compound	space group	method	remark	formation energy referenced to the R-3m phases of LaCuO2 and InCuO2 [meV per atom]
monoclinic Cu2InLaO4	P2/m	PET-OMAD-S (machine-learned potential)	doubtful: the cell and its end members may not have kept one structure	40.96